Computed values

Cd5S2Te4Zn (space group P3m1, no. 156) was studied in DFT (PBEsol), where its polycrystalline shear modulus in the Voigt-Reuss-Hill approximation equals 15.22 GPa, its Hill Young's modulus EH equals 41.23 GPa, its stiffness matrix element C11 equals 67.44 GPa, its stiffness matrix element C12 equals 37.53 GPa and its stiffness matrix element C13 equals 33.32 GPa.

Within LAK, Al3As2InN2 (space group Cm, no. 8) (remark: doubtful: the average over energy may be far from the value at the Fermi level itself, and can even change the other way) is found to have a density of electronic states g(E) within roughly 0.2 eV on either side of the Fermi level of 0.028 states/eV per atom.

Within r2SCAN meta-GGA, CsF6RuTl (space group F-43m, no. 216) is found to have a volume per atom of 18.9 Å^3/atom.

Within SevenNet-0+D3(BJ) (machine-learned potential), FIO2 (space group Cc, no. 9) is found to have a volume per atom of 16.3 Å^3/atom.